Computed values

GLLB-SC gives rock-salt SrTe (Fm-3m) (-0.8% biaxial strain in the (001) plane) (remark: doubtful) an effective mass of electrons of 0.36 m0.
GGA-PBEsol gives Ga₃AlP₄ (I4̄2m) (remark: doubtful) an effective mass of electrons of 0.33 m0.
GGA-PBE predicts that O3-NaCoO2 (R-3m) has an effective mass of electrons of 1.11 m0.
GGA-PBE gives hexagonal tripotassium antimonide an effective mass of electrons of 0.11 m0.
GGA-PBE predicts that zincblende gallium monophosphide (under 0.5 GPa) has an effective mass of electrons of 0.31 m0. Experimentally, GaP (F-43m) at ambient pressure has an electron mass of 0.34 m_e (300 K, optical).
r²SCAN predicts that Zn₂STe (P3m1) (under 2 GPa) has an effective mass of electrons of 0.19 m0.
r²SCAN gives dipotassium tetrabromopalladate (K₂PdBr₄) (P4/mmm) (+3% uniaxial deformation along [001]) an effective mass of electrons of 0.80 m0.
GLLB-SC gives rhombohedral germanium(II) telluride (+2% (0001) biaxial strain, out-of-plane dimension fixed) an effective mass of electrons of 0.29 m0.